InAl3AsBi3 (Cm)
functional: r2SCAN meta-GGA
mean Bi-site bond distance (CN = 4): 2.784 Å